First-principles data

hydroxylated m-HfO2(-111) (2.3 terminal OH nm⁻², 2.3 bridging OH nm⁻²), reaction O-Ti(OiPr)3* + H2O → O-Ti(OH)(OiPr)2* + iPrOH (co-reactant's ligand exchange; following O-H* + Ti(OiPr)4 → O-Ti(OiPr)3* + iPrOH; the grafted Ti is bonded to two O of the surface), 1.31 nm² surface cell
functional: r2SCAN+rVV10
d_Ti-O (new bond, final state): 1.98 Å

polar orthorhombic (Pca21) ZrO2 with Ba on 3.12% of the cation sites and W on 3.12% of the cation sites, stress-free, one quasi-random Zr30BaWO64 cell, single domain, axis 1 the long one and 3 along the polarization as counted from fluorite
functional: DFT (PBEsol)
remark: not checked against measurements; uncertain, as one strain is very soft
piezoelectric charge coefficient (d33): -3.4 pm/V
piezoelectric charge coefficient (d31): -6.0 pm/V
piezoelectric charge coefficient (d32): -1.9 pm/V
piezoelectric charge coefficient (d15): -4.0 pm/V
piezoelectric charge coefficient (d24): 11.5 pm/V

interfacial Ti in the Ir(111)/N-TaN(0001) coincidence interface (N-terminated TaN, WC structure type), interfacial solute density of one atom per 1.02 nm², 16:13 surface cells in coincidence at 13.9°, TaN side strained by 2.7% and 2.7%
functional: r2SCAN meta-GGA
remark: not checked against measurements; an idealized interface, with no sites tried inside the TaN
impurity segregation energy from substitutional solution in bulk iridium, energetically most favourable site (negative if bound): -1.13 eV

reactant complex for gas-phase oxidative addition of SiH2Cl2 to Mo(C6H6)(CO)2 to give MoH(SiHCl2)(C6H6)(CO)2, S = 0
functional: PW6B95-D3(BJ)//ωB97X-D3(BJ)
remark: not checked against measurements
enthalpy relative to the separated reactants at 298 K: -75.9 kJ mol⁻¹

tetragonal P42/nmc HfO2 co-doped with Y on 3.12% of cation sites and H on 1.56% of anion sites, fully relaxed, single Hf31YO63H SQS
functional: HSE06 hybrid DFT
remark: not checked against measurements; the tetragonal cell is distorted, and is tetragonal only on average
mean high-frequency relative permittivity: 4.39

vitreous Na2Si2O5, one He atom, at one cell's bottleneck, in a ring of 2 Na, 5 Si and 7 O atoms, centred 1.22 Å from the nearest atom of the undisturbed glass, closest contact He to O 2.36 Å, at the transition state
functional: r2SCAN+rVV10
remark: a learned potential made the glass; bonds of the glass change
q_Bader(He): -0.02 e
largest single-atom displacement of the glass network: 2.01 Å
energy cost of deforming the glass: 0.15 eV
deformation energy E_def remaining after guest removal: 0.10 eV

AlN(10-10), with one NH2 on each top Al and one H on each top N, C atom (in C2H8AlN2; bonded to 3 H and C) of the adsorbed product of the step N-AlEt2* + N2H4 → N-AlEt(NHNH2)* + C2H6 (earlier: AlEt3 monomer binds at N-H and loses Et as C2H6), coverage 1.08 per nm²
functional: r2SCAN on r2SCAN+rVV10 geometries
remark: the product may have lower forms
C Bader charge (ground state): 0.07 e
final-state Bader charge of C, including the core-hole charge: -1.07 e
Bader electrons gained by the adsorbate upon core-hole creation (overestimates the charge transfer): 0.11

Mg-substituted Pbca Hf0.25Zr0.75O2 (antipolar orthorhombic), Mg/(all cations) = 6.25%, compensating O vacancy site fraction = 3.12%, fully relaxed, single Zr23Hf7Mg2O62 SQS
functional: HSE06 on r2SCAN+rVV10 geometries
remark: not checked against measurements
ΔE_HOMO relative to the polar Pca2_1 phase, aligned at the anions: -0.09 eV
anion-aligned conduction band edge, with the polar Pca21 phase's conduction band edge as zero: -0.03 eV

cubic ordered Mg0.125Zn0.875Se (space group F-43m, No. 216), B at the Se position (B_Se), ordered alloy, 16e site, 4 Zn neighbours at a mean 2.47 Å, pure elements as reservoirs
functional: r2SCAN with HSE06 band edges
remark: not checked against measurements
defect formation enthalpy with the Fermi energy at midgap: 5.93 eV
defect charge state q (EF at midgap): -1 e

missing O atom with N added, near the boundary of amorphous HfO2 on amorphous SiO2 (model 2), 0.3 Å into the a-HfO2 from interface 1
functional: TASK
remark: one site in one model; a metastable level in HSE06; the glass itself may hold the carrier; a nearby site is lower; a lower state of another sort isn't counted; the same calculation in HSE06 missed its lab check
thermodynamic transition level ε(+3/+2) relative to the valence band maximum of amorphous HfO2: 0.54 eV

a single Mg adatom at a close-packed step of W(110)
functional: transition-state theory on RPBE with r2SCAN+rVV10's prefactor
remark: the same calculation in r2SCAN+rVV10 missed its lab check on barriers
rate constant k(25 °C) per path for hops along the step's lower edge: 1.7e+08 s⁻¹
rate constant k(100 °C) per path for hops along the step's lower edge: 1.2e+09 s⁻¹
rate constant k(250 °C) per path for hops along the step's lower edge: 1.2e+10 s⁻¹
rate constant k(400 °C) per path for hops along the step's lower edge: 4.2e+10 s⁻¹

gas-phase dissociation AlMe2(hmds) → AlMe(hmds) + CH3, hmds: bis(trimethylsilyl)amido
functional: B2GP-PLYP-D3(BJ)//ωB97X-D3(BJ)
remark: not checked against measurements
bond dissociation energy (BDE) at 0 K: 3.53 eV